DFT results

Task: estimate the transition-state theory on HSE06-D3(BJ)//r2SCAN+rVV10 result for the reaction O-SiMe2(OMe)* + O3 → O-SiMe(OMe)(OOOMe)* (oxidant's insertion; following O-H* + SiMe2(OMe)2 → O-SiMe2(OMe)* + MeOH; the grafted Si is bonded to one O of the surface) on α-cristobalite SiO₂(101) with single silanols (one OH per surface Si) at 4.9 per nm² (surface cell area 1.63 nm²) (remark: not checked against measurements; a lower path may exist; one determinant describes ozone poorly).
Answer: log10 of the rate constant of crossing the barrier in s⁻¹ (from the adsorbed state, 300 °C) 0.8 and log10 of the rate constant of crossing the barrier in s⁻¹ (from the adsorbed state, 400 °C) 2.5

Q: What does harmonic transition-state theory on optB88-vdW//rev-vdW-DF2 give for chd(ads) → cyclo[CH₂CHCHCHCHCH](ads) + H(ads) on CO-precovered Ir(111) (5.8 CO per nm²) (1.03 nm² cell, chd: 1,3-cyclohexadiene) (remark: the same calculation in rev-vdW-DF2 missed its lab check on clean surfaces' barriers; the layer rearranges into a higher form than its reference, and a lower one may exist; may be too fast, as any rise to the separated fragments isn't counted)?
A: The log10 of the forward rate constant in s⁻¹ (200 °C) is 6.5, the log10 of the forward rate constant in s⁻¹ (300 °C) is 7.7 and the log10 of the forward rate constant in s⁻¹ (400 °C) is 8.5.

Q: What does r2SCAN+rVV10 give for the reaction Si-C + CH3OH → Si-OCH3 + H-C of one molecule with one Si-C bond in amorphous SiOCN with 11 at.% H (Si₄₀O₄₀N₁₈C₁₀H₁₄ model) (at one 1.86 Å bond picked as typical, with the attacked Si bonded to 2 O, 1 N and 1 C, and the leaving C to 2 H and 2 Si at angles of 109°, 110° and 112° to the bond, in the product) (remark: the glass is a bond-switching model; other bonds change too)?
A: The Bader charge of the attacked Si is 3.21 e, the Bader charge of the leaving C is -0.65 e, the Bader charge of the molecule's O is -1.43 e and the Bader charge of the transferred H is -0.02 e.

Task: estimate the r2SCAN ΔSCF on r2SCAN+rVV10 geometries result for a surface N atom (bonded to 3 Si; 2.1 Å below the adsorbate-free surface's top heavy atom) beside intact adsorbed acetic acid on bare β-Si₃N₄ (101̄0) surface (θ = 0.76 nm⁻²) (remark: its lab check passed, but had no case like this; at best metastable, as a reacted form is lower; a bond of the surface opens).
Answer: core-level N 1s binding energy (from the vacuum level of the adsorbate-free surface, calibrated to one measured line) 403.03 eV, core-level N 1s binding-energy shift (relative to the substrate's own line) -0.48 eV, initial-state part of the N 1s shift (relative to the substrate's own line) -0.61 eV and final-state (screening) part of the N 1s shift (relative to the substrate's own line) 0.13 eV

Q: What does r2SCAN give for the O atom (of those within 4 Å) whose 1s level changes most at an O vacancy holding one H (charge +1) in a-In-Zn-O (cation ratio In:Zn = 1:3) (remark: such values missed their lab check; a learned potential made the glass; some sites aren't minima in HSE06; some sites include a lasting rearrangement of the glass)?
A: The size of the quadrupole coupling C_Q of ¹⁷O (mean over the 4 sites where it's bonded to 4 Zn) is 2.60 MHz.

Q: What does optB88-vdW//rev-vdW-DF2 give for MoF6 adsorbed on Si-terminated Mo3Si(110) precovered with 7.4 Cl per nm² (1.35 nm² cell) (remark: the same calculation in rev-vdW-DF2 missed its lab check on clean surfaces; the layer rearranges into a higher form than its reference, and a lower one may exist)?
A: The adsorption energy (negative if bound) is -1.04 eV and the change in adsorption energy from the clean surface (positive if weaker) is 1.18 eV.

Task: estimate the DD-r2SCAN result for N on C's site next to interstitial N in 4H-SiC in P63mc (on the hexagonal site of C, net spin 1 μB at charge +1 and 0 μB at charge 0, in a metastable form at charge +1) (remark: such values missed their lab check).
Answer: relaxation energy (charge +1, from the geometry of charge 0) 0.50 eV, Huang Rhys factor (charge +1, from the geometry of charge 0) 7.0, effective phonon energy (charge +1, along the +1/0 configuration coordinate) 66 meV, relaxation energy (charge 0, from the geometry of charge +1) 0.55 eV, Huang Rhys factor (charge 0, from the geometry of charge +1) 7.2 and effective phonon energy (charge 0, along the +1/0 configuration coordinate) 71 meV

Q: What does HSE06 give for a Si vacancy near the Si₄O₅N₂/Si(001) interface (at a depth of 3.4 Å in the Si from interface 1, site bound to 4 Si, Fermi energy at the Si valence band edge, Si as reference state) (remark: one site in one model; a nearby site is lower; a lower state of another sort isn't counted; not checked against measurements)?
A: The formation energy (charge +2) is 4.39 eV, the formation energy (charge +1) is 4.25 eV and the formation energy (charge -1) is 5.06 eV.

Task: estimate the ωB97M-V with measured sublimation enthalpies result for the reaction Mo(C6H6)2(g) + 8 O3(g) → Mo(s) + 12 CO2(g) + 6 H2(g) (remark: this method missed its lab check).
Answer: reaction enthalpy at 298 K -66.60 eV

Q: What does r2SCAN give for H_i near the SiO₂/4H-SiC(112̄0) interface (6.8 Å into 4H-SiC from interface 1, bonded to 1 C + 1 Si at charge +1 and to 4 Si at charge -1) (remark: one site in one model; its depth differs with its charge; the same calculation in HSE06 missed its lab check)?
A: The transition level above valence band of 4H-SiC (+1/-1) is 1.40 eV.

Task: estimate the HSE06 on r2SCAN+rVV10 geometries result for Pbca HfO₂ with 3.12% Mg cation-site substitution, 1.56% compensating O-site vacancies and 1.56% uncompensated O-site vacancies (cell and ions relaxed to zero stress, single Hf₃₁MgO₆₂ SQS cell) (remark: not checked against measurements).
Answer: highest filled level relative to the polar Pca21 phase's (aligned at the anions) -0.06 eV and lowest empty level relative to the polar Pca21 phase's (aligned at the anions) -0.11 eV

Task: estimate the r2SCAN+rVV10 result for WS₂ (tungsten disulfide) in P6₃/mmc (polytype 2H, tensile axis [21̄1̄0], other σ_ij = 0) (remark: the structure may change to another form before the highest stress).
Answer: true tensile stress (at 17.2% tensile strain) 20.6 GPa, true tensile stress (at 17.5% tensile strain) 20.5 GPa, true tensile stress (at 17.8% tensile strain) 20.8 GPa, true tensile stress (at 18.1% tensile strain) 21.0 GPa, true tensile stress (at 18.8% tensile strain) 21.3 GPa and true tensile stress (at 19.4% tensile strain) 21.3 GPa

Task: estimate the PBE0-D3(BJ)//ωB97X-D3(BJ) result for WHF₅ + H₂ → WH₂F₄ + HF (gas-phase protonolysis) (remark: the same calculation in ωB97M-V missed its lab check on transition metals' reaction enthalpies).
Answer: reaction enthalpy at 298 K 71.8 kJ/mol

Task: estimate the r2SCAN result for an O atom (bonded to 3 Zn; 3.23 Å from the defect) at interstitial H (charge +1; as a hydroxyl; nearest metals Zn at 2.3 Å, Zn at 2.4 Å, Ga at 2.8 Å, Zn at 3.1 Å and Ga at 3.2 Å) in amorphous oxide with a metal composition of In:Ga:Zn = 1:1:2 (remark: such values missed their lab check; a learned potential made the glass).
Answer: quadrupole coupling C_Q of ¹⁷O 5.38 MHz and field-gradient asymmetry η 0.51

Q: What does r2SCAN on HSE06 geometries give for the N_As-Ga_As associate in zinc-blende gallium arsenide (charge -1, spin 1/2, about C1 symmetry, nucleus: Ga with 1 N at 2.07 Å, 1 Ga at 2.43 Å and 2 As at 2.56 to 2.59 Å, 2.43 Å from the atom with the most spin) (remark: the isotropic part lacks core polarization; in a test radical the isotropic part was over 25% off the all-electron value)?
A: The isotropic ⁶⁹Ga hyperfine coupling a is 81.8 MHz and the axial ⁶⁹Ga hyperfine coupling b (A∥ = a + 2b) is 10.8 MHz.

Task: estimate the r2SCAN result for interstitial B in MoN in Pnma (B takes a site of N and pushes that atom out, under 1 bar each of B2H6 and H2, if no compound forms) (remark: not checked against measurements; the defect's cell may have distorted, which slightly raises its energy).
Answer: log10 of the solubility in B atoms per host atom (100 °C) -40.1, log10 of the solubility in B atoms per host atom (400 °C) -20.0 and log10 of the solubility in B atoms per host atom (800 °C) -10.5

Q: What does rev-vdW-DF2 give for the reaction AlH(N(CH3)2)2* → Al(N(CH3)2)2* + H* on Al-terminated NiAl(100)?
A: The Al-H distance in the transition state (breaking bond) is 3.35 Å, the magnitude of the transition state's imaginary frequency (rigid slab) is 401 cm-1 and the zero-point correction to the forward barrier is -0.04 eV.

Task: estimate the r2SCAN result for LiF (lithium fluoride) in Fm3̄m (under (111)[112̄] shear, all other stress components relaxed).
Answer: stiffness of the softest long-wavelength acoustic wave (at 14% shear strain) 23.6 GPa and stiffness of the softest long-wavelength acoustic wave (at 17.5% shear strain) 18.7 GPa

Q: What does PBEsol give for Ti_1 on Nb(110) (remark: the same calculation in r2SCAN+rVV10 missed its lab check on metal adatoms; functionals disagree on its spin)?
A: The adsorption energy from the free atom (negative if bound) is -5.011 eV.

Q: What does HSE06 on r2SCAN+rVV10 geometries give for an α-In2Se3-type monolayer of In2SSe2 (S-In-Se-In-Se from the bottom) (the polar form is the one with its fourfold metal below, in the reversed form with its fourfold metal above, on the polar form's lattice) (remark: not checked against measurements)?
A: The valence band maximum relative to the vacuum above (at 0.30 of the way from Γ to M) is -5.720 eV and the conduction band minimum relative to the vacuum above (at Γ) is -3.896 eV.

Task: estimate the r2SCAN with semicore states result for an O atom (bonded to 4 In at 2.07 to 2.40 Å) in a-In-Zn-O (cation ratio In:Zn = 5:1) (pristine, quenched model 5) (remark: such values missed their lab check; a learned potential made the glass).
Answer: quadrupole coupling C_Q of ¹⁷O 1.92 MHz

Q: What does r2SCAN with half a core hole give for an O atom (neighbours Ga at 1.83 Å (which has 4 O), Zn at 1.90 Å (3 O), Zn at 2.01 Å (4 O); 2.82 Å from the defect) at an O vacancy (charge 0; the missing O was bonded to 1 Ga and 3 Zn; nearest metals Zn at 1.5 Å, Ga at 1.7 Å, Zn at 2.0 Å, Zn at 3.1 Å and Zn at 3.2 Å) in amorphous Ga-Zn oxide (Ga:Zn = 1:2) (1 eV broadening, energy scale calibrated to ZnO's measured peak) (remark: such values missed their lab check; a learned potential made the glass)?
A: The peak energy of the O K-edge absorption (5th of 5 peaks) is 545.6 eV.

Q: What does r2SCAN molecular dynamics give for the recoil ejection of HfF4 from the surface of amorphous HfO₂ (6.7 OH per nm²) after substitution of F for OH at 6.7 per nm² (HfF₄ (bridging ligands included) given a 11.78 eV kick normal to and out of the surface, 2 Hf-O and 3 F-Hf bonds to the surface, Hf lying 1.90 Å below the top atom, 1.19 nm² lateral cell, 0 K, one MD run) (remark: may be off, as the trajectory didn't conserve energy well; a learned potential made the glass)?
A: The force pulling the HfF4 back (at 20.04 fs) is 6.70 eV/Å, the force pulling the HfF4 back (at 41.04 fs) is 5.52 eV/Å, the force pulling the HfF4 back (at 65.04 fs) is 4.29 eV/Å, the force pulling the HfF4 back (at 100.96 fs) is 2.74 eV/Å, the force pulling the HfF4 back (at 150.64 fs) is 1.31 eV/Å and the force pulling the HfF4 back (at 220.03 fs) is 0.50 eV/Å.

Task: estimate the r2SCAN result for the N_Ge-Al_Ge associate in germanium-I (at the measured lattice, charge -2, Cs symmetry, local vibrational mode: the highest of 5, shared by the defect's N and Al) (remark: the cell may be too small).
Answer: isotope shift of the harmonic wavenumber (¹⁵N in place of ¹⁴N at the defect's N) -17.6 cm-1